Simulation summary

With r²SCAN+U+rVV10, we obtain for trigonal KFe$_2$F$_6$ in #163 a mass density of 3.18 g/cc and an E$_{compound}$ − E$_{competing}$ phases of 38 meV/atom. Calculations on tetragonal potassium monoferrite in #122 with r²SCAN+U yield a mass density of 3.35 g/cc and an E$_{compound}$ − E$_{competing}$ phases of 6 meV/atom.